First-principles data

Crystal, Space group, observed, Functional, Remark, Computed band gap [eV]
triclinic mercury cadmium manganese telluride Hg8Cd3MnTe12, "P1, no. 1", -, HSE06, -, 0.63
tetragonal Ag2CdGeS4, "I-4, no. 82", Ag2CdGeS4 (orthorhombic): band gap 2.32 eV, HSE06, -, 1.97
Tl2MoF5, Pnma, -, r2SCAN+U, -, 3.24
triclinic mercury platinum indium selenide Hg7PtIn32Se24, "P1, no. 1", -, HSE06, -, 0.00
orthorhombic intermetallic Li4Tb3Sn4, "Immm, no. 71", -, r2SCAN, 4f levels left out, 0.00
MgPbP2, I-42d, -, G0W0 with spin-orbit coupling, -, 1.19
triclinic sodium pyrosulfate (Na2S2O7), "P-1, no. 2", -, HSE06, -, 7.39
Sr2CaAlO4F, Fmmm, -, HSE06, -, 6.11
rhombohedral Pb4Zr3TeO13, "R3m, no. 160", -, HSE06, -, 2.60
cubic calcium zirconium titanium oxide Ca24ZrTi3O32, "Pm-3m, no. 221", -, r2SCANh, -, 5.01
trigonal rhodium copper antimonide Rh3Cu2Sb, "P-3m1, no. 164", -, r2SCAN+rVV10, -, 0.00
tetragonal Zn2GeS4, "I-42m, no. 121", -, HSE06, -, 3.60
orthorhombic CsTmSiS4, "P2_12_12_1, no. 19", -, r2SCAN, 4f levels left out, 3.39
monoclinic Ag2ZnSiTeS3, "Cm, no. 8", -, DD-r2SCANH with spin-orbit coupling, -, 1.93
orthorhombic lithium magnesium tin sulfide Li2MgSnS4, "Pmn2_1, no. 31", -, G0W0 with spin-orbit coupling, -, 4.31
Mg16Ga8SbP7N32, Cm, -, r2SCANh, -, 3.69
cadmium telluride (CdTe), -, "band gap 1.5 eV (sphalerite, at Γ)", HSE06, -, 1.51
tetragonal hafnium zirconium titanium phosphide HfZrTi2P2, "I4mm, no. 107", -, r2SCAN, -, 0.00
monoclinic Ca3SnSi2O9, "P2_1/c, no. 14", -, HSE06, -, 5.49
orthorhombic CuGeAsSe, "Pca2_1, no. 29", -, HSE06, -, 0.69
monoclinic CsSb3O8, "C2/c, no. 15", -, DD-r2SCANH with spin-orbit coupling, -, 5.72
rhombohedral tin telluride Sn5Te6, "R-3m, no. 166", -, HSE06, -, 0.00
Sr16Sc7GaW8O48, P-1, -, HSE06, -, 1.01
rhombohedral cesium lead niobium chloride Cs2PbNb6Cl18, "R-3, no. 148", -, HSE06, -, 1.58